Relaxed structures from a DFT study of these cases:
- an O vacancy with 2 Al in place of 2 Hf beside it near the interface of amorphous HfO2 on amorphous SiO2
- an O vacancy near the interface of amorphous HfO2 on amorphous SiO2

They can include metastable forms and reference structures, such as a clean host or a free molecule. Learned potentials proposed many of the starting structures, and made any amorphous part.

A periodic cell (Al2Hf38O149Si35, charge -2), relaxed in r2SCAN:
224
Lattice="11 0 0 0 11 0 0 0 24.3671" pbc="T T T"
O 6.977 3.606 0.132
Hf 7.999 7.336 0.14
Si 7.974 2.299 0.187
Hf 3.174 10.722 0.317
O 0.671 8.582 0.426
O 1.088 3.228 0.531
O 7.033 1.146 0.927
Hf 4.287 7.609 0.917
O 9.305 2.746 1.027
Hf 10.576 4.662 1.11
Hf 10.726 10.178 1.215
O 1.432 0.248 1.306
O 8.689 5.705 1.264
O 6.216 8.05 1.273
O 8.993 8.643 1.459
Hf 7.296 10.028 1.568
O 3.898 0.811 1.902
O 3.314 9.251 1.947
O 9.135 0.153 2.016
Hf 2.226 2.173 2.086
O 0.502 6.02 2.266
O 4.287 3.239 2.356
O 3.399 6.715 2.455
Hf 5.689 1.846 2.652
O 7.42 2.876 2.918
O 5.778 10.696 2.913
O 1.956 3.94 3.042
Hf 7.782 4.892 2.965
O 0.212 9.1 2.972
O 0.347 1.851 3.097
Hf 9.316 1.899 3.128
O 9.807 4.14 3.145
O 5.877 5.435 3.321
Hf 1.684 7.664 3.289
O 7.662 9.273 3.427
Hf 3.838 4.909 3.479
Hf 9.398 8.29 3.624
Hf 3.684 10.466 3.599
O 2.59 1.115 3.98
O 8.224 6.635 3.961
Hf 0.374 5.046 4.252
O 8.26 0.61 4.417
O 2.793 8.785 4.549
O 5.467 1.57 4.626
O 2.228 6.028 4.574
O 10.98 7.114 4.565
Hf 6.652 10.251 4.896
Hf 1.082 1.931 5.122
O 9.972 2.319 5.195
O 3.969 3.837 5.205
O 7.479 4.408 5.158
O 6.136 8.284 5.34
Hf 6.608 6.314 5.364
O 4.638 10.261 5.361
O 9.312 8.933 5.545
O 0.302 0.117 5.644
O 1.364 3.855 5.569
O 4.547 6.321 5.558
O 10.061 5.198 5.851
Hf 9.261 0.296 6.192
Hf 4.229 8.338 6.22
Hf 4.465 2.147 6.306
Hf 8.851 3.639 6.355
Hf 2.857 5.2 6.468
Hf 10.034 7.197 6.562
O 2.437 1.427 6.682
O 7.357 10.619 6.74
O 7.962 6.662 6.847
O 0.557 8.48 7.095
O 8.424 1.831 7.176
Hf 1.142 10.465 7.343
O 5.965 2.836 7.446
O 1.067 5.894 7.397
O 2.916 9.518 7.485
O 3.399 6.815 7.675
O 0.376 3.01 7.816
O 3.507 3.702 7.76
O 4.785 0.65 7.854
O 5.227 8.606 7.981
O 10.192 10.756 7.951
O 8.937 4.334 8.208
O 5.824 5.632 8.236
Hf 6.895 1.011 8.34
Hf 1.712 7.631 8.591
Hf 2.115 2.397 8.685
O 9.748 6.806 8.714
Hf 10.963 4.705 8.848
Hf 7.788 5.995 8.868
Hf 4.333 10.083 9.036
O 1.474 0.516 9.078
Hf 5.292 3.802 9.273
Hf 4.887 7.096 9.485
O 6.359 10.364 9.517
O 8.645 1.052 9.667
O 3.253 8.327 9.745
O 0.57 9.084 9.694
O 6.915 7.527 9.816
O 6.428 2.225 9.89
O 1.463 3.774 9.949
O 0.924 6.368 9.94
Hf 10.408 10.994 9.985
O 3.821 2.415 10.063
O 7.123 4.531 10.146
O 4.258 5.375 10.447
O 10.009 3.994 10.528
Hf 8.322 2.864 10.607
Hf 10.524 7.627 10.729
O 9.262 9.402 10.752
Hf 7.253 9.293 10.959
O 4.026 10.77 11.146
O 10.82 1.475 11.22
O 5.148 8.511 11.229
O 8.883 6.671 11.541
Al 3.976 1.538 11.596
Hf 0.618 3.3 11.791
Al 3.117 5.17 11.928
Si 4.218 9.475 12.174
O 7.173 10.843 12.165
O 2.418 1.748 12.408
O 7.864 2.394 12.417
O 0.521 7.418 12.392
O 5.313 1.705 12.681
Si 6.838 1.239 12.928
O 10.677 4.545 12.948
O 7.291 8.096 12.905
O 2.78 9.194 12.853
O 3.694 6.362 13.13
Si 8.419 6.852 13.068
O 5.189 9.653 13.489
Si 1.79 1.506 13.889
O 0.641 2.646 13.918
O 7.752 5.621 13.887
Si 0.173 7.207 13.957
O 9.557 7.471 14.028
O 1.252 10.983 14.028
Si 6.302 8.662 14.121
Si 1.988 9.551 14.238
O 7.181 1.006 14.519
Si -0.001 4.25 14.576
Si 4.394 6.254 14.552
O 5.627 7.331 14.704
O 0.922 8.452 14.691
O 4.869 4.699 14.752
O 0.526 5.861 14.759
O 2.866 1.761 15.045
O 9.443 3.921 15.05
O 7.261 9.447 15.153
Si 8.198 4.876 15.28
O 3.054 9.663 15.453
Si 7.674 10.96 15.622
O 7.016 3.991 15.942
O 3.566 6.579 15.939
O 9.243 0.106 16.048
O 0.667 3.881 16.087
Si 5.421 3.941 16.081
O 4.953 2.416 16.317
O 8.583 6.003 16.41
Si 3.445 1.892 16.536
O 0.396 1.352 16.942
O 6.936 0.208 17.042
Si 3.411 9.934 16.986
O 3.344 0.497 17.319
Si 0.944 2.88 17.274
O 4.945 9.562 17.269
Si 9.997 0.654 17.38
O 4.779 4.706 17.37
Si 4.209 6.217 17.384
O 2.551 2.862 17.463
O 5.537 7.079 17.688
Si 8.922 5.838 17.972
O 2.509 9.089 18.021
Si 6.182 10.221 18.045
O 9.148 1.772 18.211
O 8.888 4.303 18.43
O 10.296 6.582 18.392
O 3.14 6.546 18.55
O 10.222 10.472 18.482
O 7.058 8.963 18.577
O 0.265 3.263 18.712
O 7.812 6.504 18.911
Si 6.548 7.452 18.867
Si 9.689 3.063 19.031
Si 2.602 7.953 19.163
O 5.835 0.092 19.365
Si 10.635 7.253 19.822
O 1.153 7.747 19.764
Si 9.778 10.174 20.016
O 9.757 8.57 20.191
O 5.87 7.228 20.312
O 3.575 8.435 20.389
O 8.315 10.762 20.363
Si 6.848 0.392 20.586
O 9.432 2.89 20.632
O 6.982 1.986 20.783
O 10.421 6.159 21.011
O 10.819 10.882 21.058
Si 4.623 7.552 21.267
Si 8.137 2.779 21.595
O 3.835 6.222 21.748
O 6.183 10.775 21.914
O 7.601 4.245 22.009
Si 0.331 0.268 22.543
O 0.986 7.472 22.502
O 5.285 8.369 22.517
O 0.908 1.804 22.558
Si 10.609 6.547 22.583
O 2.494 4.058 22.788
O 5.077 4.166 22.791
Si 3.758 5.099 22.935
O 1.634 10.229 22.885
O 8.4 1.982 23.003
O 9.351 7.398 23.1
Si 6.035 9.702 23.084
Si 6.577 4.569 23.232
Si 1.854 2.743 23.509
Si 1.528 8.627 23.455
O 10.78 5.314 23.615
O 6.681 6.101 23.649
O 10.321 10.923 23.727
O 7.439 9.363 23.83
O 3.086 8.601 23.891
O 2.979 1.754 24.145
O 3.809 5.913 24.322
O 5.127 10.301 24.287

A periodic cell (Al2Hf38O149Si35, charge -1, net moment 1 μB), relaxed in r2SCAN:
224
Lattice="11 0 0 0 11 0 0 0 24.3671" pbc="T T T"
Si 7.92 2.303 0.244
O 6.901 3.59 0.182
Hf 8.008 7.285 0.221
Hf 3.223 10.703 0.238
O 0.634 8.639 0.452
O 1.142 3.204 0.578
Hf 4.314 7.611 0.887
O 6.981 1.147 0.964
O 9.261 2.739 1.082
Hf 10.575 4.592 1.169
O 1.544 0.192 1.268
O 6.236 7.996 1.34
Hf 10.751 10.249 1.328
O 8.702 5.682 1.416
O 9.004 8.618 1.496
Hf 7.267 9.993 1.573
O 3.978 0.795 1.846
O 3.343 9.21 1.931
O 9.029 0.096 2.037
Hf 2.217 2.045 2.062
O 0.595 5.898 2.32
O 4.191 3.294 2.446
O 3.477 6.667 2.449
Hf 5.664 1.887 2.67
O 0.227 1.499 2.96
O 7.398 2.898 3.014
O 0.248 9.047 2.985
O 5.861 10.72 2.977
Hf 9.284 1.845 3.153
O 9.845 4.067 3.226
Hf 7.883 4.908 3.177
Hf 1.733 7.62 3.269
O 1.641 3.506 3.362
O 7.642 9.165 3.441
O 5.975 5.403 3.54
Hf 3.793 10.407 3.548
Hf 4.027 4.996 3.6
Hf 9.407 8.247 3.612
O 2.6 0.966 3.909
O 8.374 6.583 4.205
Hf 0.414 4.993 4.325
O 8.309 0.56 4.496
O 2.87 8.712 4.521
O 5.369 1.608 4.618
O 2.277 5.955 4.563
O 0.065 7.116 4.593
Hf 1.161 2.011 4.953
Hf 6.775 10.094 4.983
O 10.057 2.325 5.236
O 3.905 3.827 5.25
O 4.767 10.124 5.301
O 7.627 4.37 5.42
O 0.375 0.136 5.52
O 6.284 8.133 5.512
O 9.39 8.997 5.513
O 4.57 6.23 5.591
O 1.34 3.877 5.779
Hf 6.685 6.179 5.816
O 10.165 5.221 5.955
Hf 9.383 0.297 6.186
Hf 4.288 8.255 6.17
Hf 4.45 2.17 6.302
Hf 2.843 5.152 6.542
Hf 10.183 7.261 6.495
O 2.417 1.471 6.586
Hf 9.075 3.629 6.55
O 7.524 10.565 6.819
O 8.25 6.782 7.048
Hf 1.385 10.58 7.148
O 0.537 8.591 7.193
O 8.525 1.811 7.257
O 2.936 9.355 7.335
O 5.973 2.888 7.433
O 4.925 0.624 7.647
O 1.081 5.984 7.559
O 3.445 6.821 7.697
O 3.499 3.684 7.832
O 5.231 8.706 7.949
O 10.561 0.006 7.991
O 6.074 5.755 7.984
O 0.445 3.132 8.074
Hf 6.884 1.036 8.269
O 9.055 4.321 8.459
Hf 1.787 7.743 8.596
O 2.374 0.296 8.839
Hf 2.112 2.345 8.904
Hf 7.958 6.099 9.004
Hf 4.194 10.239 8.966
Hf 0.109 4.808 9.074
O 9.982 6.74 9.068
Hf 5.325 3.851 9.196
Hf 4.981 7.25 9.371
O 6.296 10.524 9.549
O 3.324 8.442 9.729
O 6.55 2.314 9.812
O 7.007 7.654 9.759
O 0.651 9.152 9.832
O 8.867 1.173 9.857
Hf 10.517 0.024 9.96
O 3.966 2.456 10.078
O 1.759 4.02 10.112
O 4.187 5.48 10.132
O 7.059 4.68 10.175
O 1.324 6.466 10.216
O 0.732 1.548 10.394
Hf 8.329 3.021 10.589
O 10.172 4.001 10.835
Hf 10.59 7.718 10.842
O 9.306 9.422 10.761
Hf 7.264 9.432 10.925
Al 2.671 5.462 11.199
O 5.222 8.554 11.174
O 3.948 10.815 11.17
Al 4.101 1.584 11.622
O 8.898 6.743 11.606
Hf 0.751 3.192 11.885
Si 4.216 9.468 12.079
O 7.319 10.944 12.145
O 7.95 2.497 12.41
O 2.635 2.059 12.47
O 0.452 7.289 12.558
O 5.444 1.762 12.667
O 3.366 6.111 12.735
O 7.224 8.254 12.846
O 2.916 8.816 12.806
Si 6.959 1.306 12.936
Si 8.35 7.062 13.08
O 0.279 1.646 13.174
O 5.157 9.837 13.376
O 0.709 4.219 13.58
Si 1.758 1.416 13.713
O 7.681 5.834 13.89
O 9.427 7.817 14.028
Si 6.117 8.704 14.014
O 2.109 10.891 13.959
Si 4.154 6.148 14.118
Si 0.015 7.456 14.092
O 5.307 7.335 14.224
Si 2.297 9.34 14.227
O 4.801 4.671 14.383
O 7.244 0.993 14.521
O 0.899 8.68 14.661
O 9.403 4.112 14.803
Si 10.964 4.587 14.928
O 2.235 2.197 15.042
O 0.137 6.197 15.083
Si 8.076 4.923 15.187
O 6.992 9.395 15.187
O 3.277 9.191 15.513
O 3.381 6.453 15.556
O 6.884 3.941 15.671
Si 7.482 10.899 15.665
Si 5.266 3.943 15.755
O 4.675 2.452 15.976
O 9.011 10.957 16.239
Si 3.175 1.967 16.327
O 0.449 3.977 16.34
O 8.456 5.904 16.426
O 3.135 0.442 16.795
O 6.578 0.22 16.971
O 0.164 1.358 16.955
O 4.656 4.752 17.036
Si 4.104 6.28 17.011
Si 3.26 9.872 16.976
O 5.47 7.132 17.277
Si 0.801 2.817 17.387
Si 9.831 0.591 17.489
O 2.412 2.756 17.525
O 4.641 9.602 17.731
Si 8.732 5.754 18.003
O 2.18 9.196 17.978
Si 6.04 10.253 18.13
O 3.095 6.709 18.203
O 8.987 1.697 18.347
O 6.971 8.954 18.433
O 8.755 4.223 18.476
O 10.068 6.525 18.457
Si 6.349 7.456 18.601
O 10.172 10.444 18.589
O 0.148 3.165 18.831
O 7.533 6.42 18.806
Si 2.453 7.969 19.017
Si 9.564 3.007 19.125
O 5.86 0.116 19.471
O 1.082 7.512 19.654
Si 10.547 7.158 19.86
O 5.565 7.253 19.99
Si 9.745 10.123 20.122
O 3.354 8.438 20.308
O 9.764 8.518 20.284
O 8.273 10.678 20.483
Si 6.85 0.398 20.7
O 9.39 2.905 20.732
O 6.974 1.993 20.861
O 10.378 6.083 21.073
Si 4.475 7.574 21.114
O 10.767 10.866 21.151
Si 8.1 2.801 21.69
O 3.771 6.227 21.677
O 6.162 10.832 22.042
O 7.573 4.269 22.097
O 5.264 8.375 22.315
O 0.94 7.465 22.538
Si 0.31 0.285 22.613
O 0.883 1.821 22.591
Si 10.59 6.5 22.636
O 2.46 4.071 22.78
O 5.036 4.202 22.79
Si 3.711 5.136 22.893
O 1.617 10.239 22.903
O 8.375 1.985 23.076
Si 6.041 9.607 23.059
O 9.32 7.323 23.152
Si 6.518 4.579 23.298
Si 1.869 2.745 23.511
Si 1.487 8.635 23.48
O 10.775 5.28 23.693
O 6.623 6.101 23.756
O 7.435 9.25 23.81
O 10.338 10.981 23.839
O 3.063 8.601 23.867
O 3.009 1.733 24.091
O 3.751 5.962 24.269
O 5.163 10.094 24.348

A periodic cell (Al2Hf38O149Si35, charge -1, net moment 1 μB), relaxed in r2SCAN:
224
Lattice="11 0 0 0 11 0 0 0 24.3671" pbc="T T T"
O 6.981 3.62 0.073
Hf 8.028 7.321 0.15
Si 7.978 2.326 0.177
Hf 3.246 10.741 0.248
O 0.702 8.656 0.411
O 1.176 3.257 0.545
O 7.034 1.19 0.922
Hf 4.31 7.619 0.896
O 9.303 2.763 1.028
Hf 10.577 4.632 1.15
O 6.241 8.004 1.232
Hf 10.777 10.257 1.238
O 1.535 0.252 1.25
O 8.696 5.758 1.389
O 9.036 8.664 1.423
Hf 7.296 10.05 1.522
O 3.97 0.842 1.845
O 3.385 9.266 1.899
O 9.089 0.131 1.997
Hf 2.253 2.122 2.061
O 0.606 5.934 2.268
O 4.264 3.325 2.377
O 3.442 6.687 2.446
Hf 5.701 1.91 2.618
O 0.269 1.713 2.942
O 0.254 9.102 2.931
O 5.856 10.742 2.919
O 7.416 2.955 2.951
Hf 9.288 1.902 3.108
O 9.825 4.12 3.183
Hf 7.875 4.97 3.16
O 1.864 3.681 3.33
Hf 1.698 7.634 3.268
O 7.607 9.156 3.349
O 5.945 5.437 3.544
Hf 9.4 8.293 3.493
Hf 3.762 10.468 3.541
Hf 3.964 4.977 3.567
O 2.594 1.044 3.922
O 8.377 6.645 4.201
Hf 0.462 4.981 4.284
O 8.257 0.581 4.407
O 10.995 7.168 4.501
O 2.838 8.784 4.492
O 5.389 1.63 4.555
O 2.267 6.029 4.619
Hf 1.1 2.117 4.925
Hf 6.753 10.114 4.896
O 9.957 2.289 5.209
O 3.971 3.882 5.263
O 4.747 10.202 5.287
O 7.627 4.428 5.359
O 9.324 9.084 5.409
O 0.334 0.194 5.518
O 6.238 8.188 5.484
O 4.533 6.322 5.589
Hf 6.604 6.217 5.743
O 1.415 3.905 5.854
O 10.214 5.272 5.992
Hf 9.318 0.368 6.127
Hf 4.444 2.15 6.221
Hf 4.234 8.331 6.165
Hf 10.042 7.348 6.313
Hf 9.053 3.663 6.468
Hf 2.844 5.204 6.526
O 2.379 1.491 6.628
O 7.431 10.612 6.756
O 8.196 6.841 7.012
O 8.457 1.858 7.216
O 0.496 8.416 7.211
Hf 1.275 10.612 7.159
O 2.859 9.459 7.328
O 5.959 2.818 7.358
O 4.762 0.662 7.701
O 3.35 6.913 7.67
O 3.525 3.687 7.799
O 6.054 5.711 7.841
O 1.206 5.734 7.891
O 10.402 10.865 7.932
O 5.13 8.735 7.961
O 0.342 2.951 8.123
Hf 6.819 1.002 8.226
O 9.013 4.303 8.395
Hf 2.206 2.382 8.695
Hf 1.657 7.604 8.697
O 2.104 0.368 8.944
Hf 7.836 6.047 8.893
Hf 4.062 10.243 8.947
Hf 5.255 3.844 9.148
Hf 10.996 4.641 9.123
O 9.872 6.617 9.202
Hf 4.838 7.218 9.388
O 6.132 10.465 9.536
O 8.56 0.989 9.682
O 6.364 2.238 9.805
O 6.878 7.54 9.833
O 3.174 8.419 9.756
O 0.448 9.024 9.863
Hf 10.19 10.791 9.915
O 4.363 5.436 9.999
O 3.84 2.442 10.068
O 7.055 4.588 10.084
O 1.505 3.637 10.246
Hf 8.154 2.886 10.5
O 1.117 6.351 10.516
O 9.053 9.277 10.728
O 9.965 3.846 10.849
Hf 10.367 7.63 10.859
Hf 7.014 9.377 10.918
O 10.998 1.081 11.116
O 3.854 10.826 11.181
O 5.045 8.523 11.297
Al 3.95 1.593 11.606
Hf 0.466 2.873 11.75
O 8.871 6.675 11.846
O 7.142 10.907 12.137
Al 1.645 6.079 12.245
Si 4.089 9.534 12.159
O 7.819 2.438 12.349
O 2.399 1.922 12.468
O 5.281 1.765 12.688
O 0.461 7.376 12.671
Si 6.805 1.288 12.908
O 7.151 8.275 12.94
O 2.714 9.09 12.918
O 0.822 4.642 12.975
O 3.102 6.263 13.177
Si 8.272 7.111 13.25
O 5.056 9.886 13.445
Si 1.697 1.545 13.908
O 0.36 2.472 13.853
O 1.297 10.991 13.985
O 7.59 5.929 14.094
Si 6.055 8.793 14.085
Si 10.963 7.436 14.242
O 9.402 7.848 14.172
Si 2.004 9.581 14.31
O 9.449 4.132 14.449
Si 4.102 6.26 14.426
O 5.222 7.453 14.379
O 7.181 1.039 14.489
Si 0.08 4.374 14.51
O 4.794 4.785 14.606
O 0.196 6.014 14.905
O 0.866 8.595 14.881
O 2.7 1.906 15.077
Si 8.213 4.887 15.172
O 6.981 9.486 15.216
O 3.075 9.72 15.506
Si 7.529 10.988 15.641
O 7.011 3.943 15.71
Si 5.404 4.012 15.912
O 3.425 6.564 15.891
O 0.59 3.872 15.976
O 9.1 0.048 16.11
O 4.875 2.511 16.198
O 8.766 5.736 16.434
Si 3.386 2.002 16.526
O 0.293 1.379 16.886
O 6.738 0.333 17.009
Si 3.33 10.023 17.066
Si 0.859 2.897 17.217
O 4.841 4.793 17.23
O 3.297 0.606 17.304
Si 4.241 6.298 17.274
Si 9.921 0.641 17.389
O 2.462 2.959 17.442
O 5.598 7.165 17.428
O 4.819 9.61 17.464
Si 8.918 5.755 18.03
O 2.367 9.186 18.048
Si 6.123 10.31 18.077
O 9.081 1.773 18.207
O 7.076 9.054 18.448
O 10.302 6.465 18.453
O 3.253 6.675 18.488
O 10.229 10.496 18.497
O 0.156 3.338 18.608
O 8.723 4.279 18.629
Si 6.531 7.545 18.687
O 7.789 6.598 18.758
Si 9.628 3.04 19.066
Si 2.595 8.009 19.151
O 5.847 0.128 19.432
O 1.186 7.633 19.75
Si 10.658 7.196 19.854
Si 9.803 10.159 20.037
O 5.791 7.313 20.096
O 9.813 8.55 20.166
O 3.536 8.52 20.382
O 8.325 10.712 20.38
Si 6.893 0.411 20.627
O 9.526 2.81 20.667
O 7.062 2.003 20.766
O 10.433 6.134 21.061
O 10.834 10.886 21.069
Si 4.632 7.607 21.175
Si 8.208 2.772 21.612
O 3.878 6.262 21.669
O 7.683 4.249 21.978
O 6.227 10.852 21.975
O 5.359 8.402 22.398
Si 0.369 0.304 22.545
O 1.017 7.468 22.522
O 0.941 1.843 22.552
Si 10.636 6.548 22.628
O 5.124 4.211 22.694
O 2.535 4.095 22.754
Si 3.803 5.14 22.865
O 1.671 10.256 22.852
O 8.437 1.971 23.013
O 9.391 7.423 23.118
Si 6.094 9.693 23.064
Si 6.62 4.586 23.17
Si 1.557 8.657 23.441
Si 1.913 2.777 23.491
O 6.752 6.114 23.58
O 10.773 5.314 23.663
O 10.374 10.982 23.746
O 3.129 8.626 23.842
O 7.491 9.346 23.806
O 3.046 1.766 24.075
O 3.863 5.952 24.251
O 5.21 10.244 24.312

A periodic cell (Al2Hf38O149Si35, charge -2), relaxed in r2SCAN:
224
Lattice="11 0 0 0 11 0 0 0 24.3671" pbc="T T T"
O 6.927 3.58 0.097
Si 7.938 2.294 0.178
Hf 7.96 7.297 0.189
Hf 3.174 10.673 0.264
O 1.077 3.234 0.547
O 0.652 8.569 0.458
O 6.99 1.149 0.904
Hf 4.263 7.55 0.897
O 9.259 2.735 1.033
Hf 10.485 4.622 1.155
O 1.445 0.175 1.279
O 6.18 8.021 1.26
Hf 10.692 10.163 1.274
O 8.62 5.7 1.367
O 8.973 8.62 1.473
Hf 7.277 10.029 1.552
O 3.903 0.763 1.844
O 3.352 9.215 1.897
O 9.046 0.123 2.011
Hf 2.167 2.063 2.034
O 4.099 3.195 2.295
O 0.487 5.933 2.309
O 3.321 6.658 2.41
Hf 5.63 1.875 2.597
O 5.818 10.737 2.918
O 0.23 1.662 3.004
O 7.366 2.88 2.957
O 0.171 9.044 2.987
Hf 9.255 1.889 3.136
Hf 7.687 4.933 3.125
O 5.749 5.278 3.143
O 9.761 4.097 3.175
O 1.755 3.656 3.279
Hf 1.646 7.621 3.284
Hf 3.795 4.866 3.438
O 7.603 9.197 3.404
Hf 3.716 10.429 3.537
Hf 9.339 8.242 3.664
O 2.552 1.01 3.904
O 8.176 6.616 4.139
Hf 0.31 5.002 4.303
O 8.263 0.587 4.459
O 5.345 1.629 4.548
O 2.791 8.758 4.494
O 2.197 5.984 4.551
O 10.972 7.093 4.61
Hf 6.701 10.143 4.912
Hf 1.112 2.028 4.967
O 9.97 2.369 5.215
O 3.893 3.873 5.189
O 7.407 4.444 5.3
O 4.692 10.201 5.286
O 6.205 8.214 5.472
O 9.341 9.011 5.516
O 0.322 0.196 5.555
O 4.534 6.319 5.612
O 1.289 3.894 5.724
O 10.008 5.172 5.878
Hf 6.633 6.279 5.872
Hf 9.315 0.293 6.175
Hf 4.441 2.187 6.242
Hf 4.218 8.343 6.191
Hf 8.841 3.624 6.451
Hf 2.81 5.226 6.466
O 2.408 1.492 6.575
Hf 10.17 7.186 6.588
O 7.421 10.564 6.754
O 8.192 6.813 7.04
O 0.488 8.608 7.197
Hf 1.288 10.647 7.221
O 8.472 1.794 7.253
O 6.006 2.862 7.325
O 0.973 6.008 7.421
O 2.851 9.452 7.38
O 4.741 0.708 7.724
O 3.375 6.806 7.724
O 3.537 3.76 7.758
O 5.147 8.734 7.927
O 6.08 5.713 7.963
O 10.418 10.944 7.974
O 0.55 3.095 8.089
Hf 6.787 0.911 8.244
O 9.074 4.286 8.328
Hf 1.7 7.709 8.606
Hf 2.301 2.469 8.82
O 9.867 6.731 8.942
O 2.099 0.446 8.981
Hf 7.93 6.055 9.037
Hf 5.467 3.849 9.121
Hf 0.07 4.742 9.094
Hf 4.019 10.304 9.095
Hf 4.921 7.302 9.357
O 6.071 10.458 9.549
O 8.416 0.635 9.641
O 6.589 2.271 9.725
O 6.952 7.633 9.732
O 3.242 8.424 9.722
O 0.533 9.099 9.855
Hf 10.216 10.794 9.948
O 4.046 2.527 10.01
O 1.069 6.398 10.026
O 7.193 4.535 10.12
O 4.483 5.489 10.221
O 1.574 3.7 10.291
Hf 8.467 2.695 10.438
O 10.495 1.531 10.846
O 10.03 4.086 10.789
Hf 10.543 7.577 10.813
O 9.161 9.24 10.779
Hf 7.122 9.422 10.893
O 3.836 10.663 11.131
O 5.169 8.442 11.216
O 8.845 6.614 11.586
Al 4.082 2.476 11.821
Hf 0.473 3.038 11.898
Al 3.978 5.008 11.864
Si 4.145 9.41 12.081
O 7.2 10.861 12.214
O 2.419 1.99 12.312
O 7.941 2.377 12.259
O 0.43 7.276 12.531
O 5.38 1.762 12.723
O 7.175 8.147 12.84
O 2.827 8.775 12.809
Si 6.897 1.29 12.908
O 3.837 6.243 13.082
Si 8.302 6.952 13.054
O 0.754 4.353 13.382
O 5.098 9.709 13.414
O 0.27 1.776 13.525
Si 1.806 1.445 13.744
O 7.672 5.72 13.915
O 9.383 7.684 14.019
O 2.087 10.908 13.985
Si 10.992 7.454 14.055
Si 6.212 8.745 14.061
Si 2.208 9.344 14.192
O 7.292 1.115 14.5
Si 4.475 6.227 14.54
O 0.77 8.752 14.608
O 5.054 4.712 14.732
O 5.58 7.417 14.711
O 9.537 4.159 14.807
Si 0.108 4.624 14.818
O 2.612 2.218 14.923
O 0.268 6.223 15.061
O 7.177 9.531 15.088
Si 8.196 4.922 15.242
O 3.171 9.106 15.473
Si 7.652 0.007 15.596
O 7.12 3.891 15.899
O 3.574 6.406 15.901
Si 5.506 3.884 16.047
O 9.208 0.064 16.088
O 4.898 2.39 16.164
O 0.683 3.946 16.171
Si 3.357 1.921 16.319
O 8.566 5.982 16.428
O 3.192 0.391 16.764
O 0.342 1.379 16.9
Si 3.381 9.811 16.895
O 6.865 0.246 16.995
Si 0.955 2.847 17.305
Si 9.979 0.642 17.39
O 4.878 4.646 17.355
Si 4.258 6.151 17.352
O 4.883 9.598 17.387
O 2.558 2.746 17.472
O 5.567 7.063 17.602
Si 8.907 5.825 17.993
O 2.454 9.116 18.028
Si 6.177 10.253 18.042
O 9.135 1.759 18.231
O 8.889 4.285 18.432
O 10.289 6.551 18.404
O 3.186 6.551 18.495
O 7.062 8.975 18.521
O 10.265 10.482 18.497
O 0.269 3.236 18.73
Si 6.538 7.466 18.814
O 7.797 6.51 18.909
Si 9.687 3.047 19.051
Si 2.602 7.938 19.132
O 5.862 0.122 19.364
Si 10.643 7.215 19.838
O 1.176 7.646 19.754
Si 9.801 10.161 20.023
O 5.827 7.238 20.24
O 9.793 8.556 20.181
O 8.33 10.741 20.339
O 3.554 8.437 20.364
Si 6.877 0.39 20.588
O 9.447 2.894 20.648
O 7.009 1.983 20.783
O 10.385 6.134 21.029
O 10.81 10.868 21.087
Si 4.603 7.544 21.232
Si 8.147 2.785 21.607
O 3.816 6.211 21.708
O 6.214 10.754 21.901
O 7.597 4.248 22.003
O 0.923 7.447 22.527
O 5.285 8.353 22.474
Si 0.303 0.247 22.581
O 0.855 1.793 22.583
Si 10.545 6.52 22.612
O 5.057 4.154 22.73
O 2.462 4.035 22.756
Si 3.731 5.076 22.889
O 1.609 10.201 22.898
O 8.408 1.978 23.004
O 9.286 7.373 23.112
Si 6.042 9.673 23.062
Si 6.545 4.559 23.211
Si 1.82 2.738 23.511
Si 1.489 8.596 23.476
O 6.644 6.085 23.648
O 10.695 5.288 23.652
O 7.427 9.335 23.834
O 10.301 10.893 23.766
O 3.062 8.55 23.862
O 2.936 1.726 24.127
O 5.12 10.288 24.238
O 3.775 5.871 24.282
